Q: What does PBEsol on HSE06 geometries give for a defect pair of Ti substituting for Hf and Sn substituting for Hf in m-HfO₂ (charge +1, spin 1/2, about C1 symmetry, nucleus: Ti with 7 O at 1.89 to 2.24 Å, part of the defect, 2.06 Å from the atom with the most spin) (remark: transition-metal guests' couplings missed their lab check; the orbital term is left out, and may be large)?
A: The axial component of the ⁴⁷Ti hyperfine tensor, (A∥ − a_iso)/2 is -0.14 MHz.

Q: What does DD-PBE0 on HSE06 geometries give for a defect pair of Ti substituting for Mg and Li substituting for Mg in periclase (MgO) (charge 0, spin 1/2, about Cs symmetry, nucleus: Ti with 6 O at 1.97 to 2.13 Å, part of the defect and with the most spin) (remark: transition-metal guests' couplings missed their lab check; the orbital term is left out, and may be large)?
A: The axial component of the ⁴⁷Ti hyperfine tensor, (A∥ − a_iso)/2 is 18.0 MHz.

Task: estimate the r2SCAN on HSE06 geometries result for Cl on C's site next to Ti on Si's site in 4H-SiC (space group P63mc) (4H polytype, charge -1, spin 1, on the quasi-cubic site of C and the quasi-cubic site of Si, about Cs symmetry, nucleus: Ti with 4 C at 2.05 to 2.47 Å and 1 Cl at 2.37 Å, part of the defect and with the most spin) (remark: transition-metal guests' couplings missed their lab check; the orbital term is left out, and may be large; in a test radical the isotropic part was over 25% off the all-electron value).
Answer: axial component of the ⁴⁷Ti hyperfine tensor, (A∥ − a_iso)/2 -4.29 MHz

Q: What does hybrid DFT (HSE06) give for a defect pair of Ti substituting for Zr and C substituting for O in monoclinic ZrO₂ (charge +1, spin 1/2, on the O site with 3 Zr at a mean 2.09 Å, about C1 symmetry, nucleus: Ti with 1 C at 1.97 Å and 6 O at 1.98 to 2.28 Å, part of the defect, 1.97 Å from the atom with the most spin) (remark: transition-metal guests' couplings missed their lab check; this charge is never the stable one; the orbital term is left out, and may be large)?
A: The axial component of the ⁴⁷Ti hyperfine tensor, (A∥ − a_iso)/2 is 2.46 MHz.

Q: What does r2SCAN on HSE06 geometries give for a defect pair of Zr substituting for Al and Ti substituting for Al in w-AlN (charge 0, spin 1, about Cs symmetry, nucleus: Ti with 4 N at 1.99 to 2.10 Å, part of the defect and with the most spin) (remark: transition-metal guests' couplings missed their lab check; the ground state is unsure; the orbital term is left out, and may be large; in a test radical the isotropic part was over 25% off the all-electron value)?
A: The axial component of the ⁴⁷Ti hyperfine tensor, (A∥ − a_iso)/2 is -3.81 MHz.

Task: estimate the DD-PBE0 on HSE06 geometries result for a defect pair of Ti substituting for Hf and P substituting for Si in HfSiO₄ (space group I4₁/amd, no. 141) (charge -1, spin 1, about Cs symmetry, nucleus: Ti with 7 O at 2.13 to 2.46 Å, part of the defect and with the most spin) (remark: transition-metal guests' couplings missed their lab check; the orbital term is left out, and may be large).
Answer: axial component of the ⁴⁷Ti hyperfine tensor, (A∥ − a_iso)/2 -5.66 MHz

Q: What does r2SCAN on HSE06 geometries give for a defect pair of Ti substituting for Hf and F substituting for O in HfZrO₄ (space group Pc, no. 7) (polar orthorhombic phase, Hf and Zr in alternate (001) planes, charge +2, spin 1/2, on the O site with 1 Hf and 2 Zr at a mean 2.11 Å, about C1 symmetry, nucleus: Ti with 6 O at 1.88 to 2.11 Å and 1 F at 2.44 Å, part of the defect, 2.1 Å from the atom with the most spin) (remark: transition-metal guests' couplings missed their lab check; the orbital term is left out, and may be large; in a test radical the isotropic part was over 25% off the all-electron value)?
A: The axial component of the ⁴⁷Ti hyperfine tensor, (A∥ − a_iso)/2 is 0.18 MHz.

Task: estimate the hybrid DFT (HSE06) result for Pd substituting for Ti in tetragonal SrTiO₃ (charge -2, spin 1, about Ci symmetry, nucleus: Ti with 6 O at 1.80 to 2.02 Å, 3.9 Å from the atom with the most spin, mean of 4 alike) (remark: hardly checked against measurements for such a metal; some of the distortion may be the host's own; the orbital term is left out, and may be large).
Answer: axial component of the ⁴⁷Ti hyperfine tensor, (A∥ − a_iso)/2 -0.62 MHz